Calculations on gaseous LaH(iPr)2 (name: hydridodiisopropyllanthanum) with ωB97M-V//ωB97X-D3(BJ) (remark: not checked against measurements) yield an IP_vert of 7.21 eV, an AIE of 6.44 eV, an EA_vert of 0.05 eV, an adiabatic electron affinity (rearranged anion) of 0.27 eV and an anion vertical detachment energy (after anion rearrangement) of 0.48 eV.
With PBEsol on HSE06 geometries, we obtain for an Ir atom occupying a Ti lattice site in tetragonal SrTiO3 (I4/mcm) (charge +1, spin 1, about C1 symmetry, nucleus: Ti with 6 O at 1.86 to 2.11 Å, 3.99 Å from the atom with the most spin, mean of 2 alike) (remark: some of the distortion may be the host's own) a N↑ − N↓ in the atom's Voronoi cell of 0.004 electrons.
With r²SCAN+rVV10, we obtain for the reaction AlMe2Cl → AlMeCl* + Me* (dissociative adsorption) on Si(100)-p(2×2) buckled-dimer surface, adsorbate-free (computational cell spanning 1.18 nm^2) (remark: this method missed its lab check on barriers; no saddle was found; the barrier from the intact adsorbed state is unknown) a ΔE‡ from the start of the reaction path of 0.00 eV.
Calculations on Co on Hf's site in HfSiO4 (I41/amd) (net spin 3 μB at charge -2 and 2 μB at charge -3) with r2SCAN meta-GGA (remark: from an extrapolated curve; such values missed their lab check) yield an energy released on relaxing charge state -3 from the equilibrium geometry of charge state -2 to its own of 0.81 eV and a Huang–Rhys factor in charge state -3, starting from the geometry of charge state -2 of 24.
Calculations on an extra Ag atom in amorphous HfSiO4 (mean over cells' lowest sites) with DD-PBE0 on r²SCAN geometries (remark: not checked against measurements; a learned potential made the glass) yield an ε(+/2+) − E_v of 1.41 eV and an ε(-/+) − E_v of 5.35 eV.
Calculations on an In atom (bonded to 4 O; to 6 O without the defect; 3.82 Å from the defect) at an O vacancy holding one H (charge -1; as H on metal; the missing O was bonded to 1 In and 2 Ga; nearest metals Ga at 1.9 Å, Ga at 1.9 Å, Zn at 3.0 Å, Ga at 3.1 Å and Ga at 3.2 Å) in amorphous InGaZnO_x (In/Ga/Zn molar ratio 1/2/1) with HSE06 on r²SCAN geometries (remark: such values missed their lab check, which had only other elements; a learned potential made the glass; it may ionize in a larger cell; metals trap two of the electrons, and in HSE06 such forms are almost never as stable as charge +1; includes a lasting rearrangement of the glass) yield a C_Q (e²qQ/h) of ¹¹⁵In of 244 MHz.
With HSE06 hybrid DFT, we obtain for the Sn–Sr complex (Sn_{Hf}–Sr_{Hf}) in monoclinic HfO2 (P21/c) (charge -1, spin 1/2, about C1 symmetry, nucleus: Sn with 6 O at 1.99 to 2.14 Å, part of the defect, 2.78 Å from the atom with the most spin) (remark: this charge is never the stable one; the isotropic part lacks core polarization) a smallest-magnitude principal value of the ¹¹⁹Sn hyperfine tensor of 106 MHz, an A(¹¹⁹Sn) principal value (middle in magnitude) of 109 MHz and a largest-magnitude ¹¹⁹Sn A-tensor principal component of 122 MHz.
With HSE06 on r²SCAN geometries, we obtain for a Zn atom (bonded to 5 O; 3.91 Å from the defect) at an O vacancy with one H 4.0 Å away (charge -1; as H on metal; the missing O was bonded to 2 Ga and 2 Zn; the metals nearest to the vacant site are Ga at 1.3 Å, Zn at 1.8 Å, Zn at 2.0 Å, Zn at 3.1 Å and Ga at 3.6 Å) in amorphous InGaZnO_x (In/Ga/Zn molar ratio 1/3/6) (remark: such values missed their lab check; a learned potential made the glass; metals trap two of the electrons, and in HSE06 such forms are almost never as stable as charge +1; includes a lasting rearrangement of the glass) a C_Q (e²qQ/h) of ⁶⁷Zn of 17.4 MHz.
Calculations on substitutional Al on the Si site near the interface of SiO2 on the polar faces of Al0.25Ga0.75N (depth 5.7 Å in a-SiO2 from interface 2 with the N face (000-1) of Al0.25Ga0.75N, site with 4 O neighbours) with HSE06 hybrid DFT (remark: one site in one model) yield a total spin moment in charge state +2 of 1 μ_B, a shortest bond distance from the Al atom, to a neighbouring O, charge state +2 of 1.689 Å, an intrinsic atomic orbital (IAO) partial charge of Al in charge state +2 of 1.44 e and a highest Hirshfeld atomic spin density, on O, q = +2 of 0.50 μ_B.
Calculations on the reaction Al(CH3)3* → Al(CH3)2* + CH3* on Rh(111) precovered with 6.0 Cl per nm² (1.01 nm² cell) with RPBE//rev-vdW-DF2 (remark: the layer rearranges into a higher form than its reference, and a lower one may exist; any barrier to entering the layer is left out) yield an apparent activation energy relative to the gas-phase reactant of 0.25 eV.
With DFT (PBEsol), we obtain for the band of the Si-O stretch of O bonded to Hf and Si (mixed with the Hf-O stretch of O bonded to Hf and Si; one mode per cell) at the reacting site before the step Hf-O-H* + AlMe3 → Hf-O-AlMe2* + CH4 (earlier: HfCl4 binds at O-H and loses Cl as HCl, then H2O replaces the grafted group's Cl with OH, releasing HCl (three times)) on low-cristobalite SiO2(101) (single-silanol coverage: 4.9 nm⁻²) (slab model with a cell area of 1.6 nm²) (remark: such values missed their lab check in r2SCAN+rVV10) a band position (harmonic approximation) of 1036 1/cm.
Calculations on an ordered monolayer of the amine C18H39N (R-NH2 → RNH2*, R = octadecyl) on pristine Al(111) (packing density 3.63 molecules/nm², 1 per supercell) with rev-vdW-DF2 (remark: not checked against measurements; a thicker slab binds a little more weakly) yield a grafting energy per molecule from the vapour onto the ungrafted surface (favourable when negative) of -2.19 eV and an area-normalized reaction energy with respect to the uncoated substrate and the vapor (negative values favorable) of -7.9 eV/nm².
With r²SCAN+rVV10, we obtain for a C atom (in a molecule with no bond to the surface; bonded to H, 2 C and Ru; C-C 1.41 to 1.42 Å, C-Ru 2.25 Å; one of 6 alike) of intact adsorbed (benzene)(1,3-cyclohexadiene)ruthenium on a-Al2O3 (7.2 OH/nm²) (areal coverage of 0.90 per square nanometer) (remark: one small patch, and a learned potential made the glass; the surface is metastable, as it has a lower form) a C–H bond length of 1.08 Å and a height above the topmost non-hydrogen atom of the adsorbate-free surface of 2.0 Å.
Calculations on a Zn atom (neighbours O at 1.95, 1.97, 1.97, 2.12 and 2.37 Å; nearest metal Zn at 2.69 Å; 4.79 Å from the defect) at an O vacancy holding one H (charge 0; as H on metal; the missing O was bonded to 1 Ga and 2 Zn; nearest metals Zn at 1.2 Å, Ga at 1.7 Å, Zn at 2.5 Å, Zn at 3.3 Å and Ga at 3.4 Å) in amorphous Ga-Zn oxide (Ga:Zn = 1:2) with r2SCAN meta-GGA (remark: a learned potential made the glass; it may ionize in a larger cell; this form is never the stable one in HSE06) yield a s-orbital spin population in the atom's PAW sphere of 0.004 electrons, an α minus β p-electron population in the atom's PAW sphere of 0.003 electrons and a d spin density integrated over the atom's PAW sphere of 0.003 electrons.
With r²SCAN-D4/SMD//B3LYP-D4, we obtain for the reaction of H3O⁺(aq) with the InP model cluster In(OH)2(H2O)-PH2 that hydrolyzes the In–P bond (+1 explicit H2O, [etchant] = 1 M, hydrolytic route) (remark: this method missed its lab check; the metal has fewer neighbors than in many solids, so may react far more easily than its film; the metal may hold too few waters; with so few waters the barrier may be far off; ωB97M-V's barriers on metals are below measured ones) a Gibbs energy of activation at 25 °C taken as the largest increase from the reactants or any preceding minimum of 91.1 kJ mol⁻¹ and a log10 of the reaction rate per bond in 1/s from the Eyring equation at 25 °C with 1 M etchant of -3.2.
Calculations on Ge on Si's site next to Mg on Si's site in 4H-SiC (P63mc) (on the hexagonal site of Si and the quasi-cubic site of Si, net spin 3 μB at charge +1 and 2 μB at charge 0) with DD-r²SCAN (remark: the pair isn't bound at some charges) yield a configuration-coordinate difference ΔQ between the q = +1 and q = 0 equilibrium geometries of 0.80 amu^½ Å and a maximum atomic displacement between charge states +1 and 0 of 0.06 Å.
With r2SCAN meta-GGA, we obtain for the W–F complex (W_{In}–F_{i}) in monoclinic InGaZnO4 (P2/m) (with an ordered cation distribution, In sublattice site surrounded by 6 O at 2.19 Å on average, net spin moment 0 μB when the charge is +2 and 1 μB when it is +1, in a metastable geometry when it is +1) (remark: from an extrapolated curve; such values missed their lab check) an energy released on relaxing charge state +1 from the equilibrium geometry of charge state +2 to its own of 0.84 eV and a Huang–Rhys factor in charge state +1, starting from the geometry of charge state +2 of 24.
With r²SCAN on r²SCAN+rVV10 geometries, we obtain for the reaction Ge-Se + NH3 → Ge-NH2 + H-Se of one molecule with one Ge-Se bond in amorphous-phase GeSe (at the bond giving the lowest saddle point located) (remark: barely checked against measurements; a learned potential made the glass; probably about 0.2 eV too low, to judge by coupled cluster on molecules) an activation energy E_a from the lowest-energy pre-reaction state at the bond of 1.40 eV.
Calculations on CH3CHNCH3_ads → CH3CNCH3_ads + H_ads on aluminum-terminated Ni2Al3(10-11) with RPBE//rev-vdW-DF2 yield an activation energy (E_a) relative to the adsorbed reactant state of 0.51 eV and an apparent activation energy relative to the gas-phase reactant of -0.85 eV.
Calculations on intergranular diffusion of Th along the Σ5 (310)[001] symmetrical tilt boundary in fcc Ir with DFT (PBEsol) (remark: the same calculation in r2SCAN missed its lab check) yield an energy difference between substitutional Th and the most stable state of Th there of 0.00 eV, an energy of the Th_Ir–V_Ir pair relative to the most stable Th state there of 0.80 eV and an excess energy of interstitial or interstitialcy Th over the most favorable Th state there of 1.29 eV.
Calculations on a Si dangling bond (backed by three Si) near the interface of HfSiO4 on Si(001) (0.5 Å into the Si from interface 2, the lower (001) face of Si against HfSiO4, total charge 0, reaction: Si• + HCl → Si-Cl + H) with RPBE (remark: one path at one site in one model; a route with other bond changes is lower; the released atom ends up bonded, not free; not checked against measurements) yield a TS energy referenced to the separated reactants, neutral dangling bond and gas-phase HCl of 1.35 eV.
Calculations on the C–N complex (C_{N}–N_{O}) in sinoite (Si2N2O) (charge +2, C1 symmetry, atom: the defect's N, with 1 C and 2 Si as neighbours) with r2SCAN meta-GGA yield a largest eigenvalue of the on-site force-constant matrix (all other atoms held fixed) of 54.1 eV/Å², an on-site IFC (intermediate axis, other atoms fixed) of 24.4 eV/Å² and an on-site IFC (softest axis, other atoms fixed) of 8.56 eV/Å².
Calculations on antipolar orthorhombic (Pbca) HfO2 co-doped with 3.12 cat.% Sc and 3.12 cat.% P (fully relaxed, single Hf30ScPO64 SQS) with DFT (PBEsol) (remark: not checked against measurements) yield an E − E_Pca2_1 of -4.2 meV per formula unit.
Calculations on the recoil ejection of OH from the surface of hydroxylated m-ZrO2(001), 7.5 OH nm⁻² in bridging sites (OH with 2 O-Zr bonds to the surface given a translational kick straight out along the normal, its O starting 0.48 Å under the highest atom, in a 1.07 nm² cell at 0 K) with r²SCAN+rVV10 on r²SCAN geometries (remark: not checked against measurements) yield a neutral OH removal energy at frozen geometry of 5.93 eV.